Calculated properties

formula  space group  case  theory  d(Ta–Ta) (most elongated Ta–Ta bond, tensile strain ε = 0%) [Å]  d(Ta–Ta) (most elongated Ta–Ta bond, tensile strain ε = 1%) [Å]  d(Ta–Ta) (most elongated Ta–Ta bond, tensile strain ε = 2.5%) [Å]  d(Ta–Ta) (most elongated Ta–Ta bond, tensile strain ε = 5%) [Å]  d(Ta–Ta) (most elongated Ta–Ta bond, tensile strain ε = 7.5%) [Å]  d(Ta–Ta) (most elongated Ta–Ta bond, tensile strain ε = 10%) [Å]
Ta  Im-3m, #229  constant hydrostatic P = 4 GPa, tension ∥ [100], other σij relaxed, σ and ε referenced to the state under P alone  DFT-r2SCAN  3.282  3.315  3.364  3.446  3.528  3.610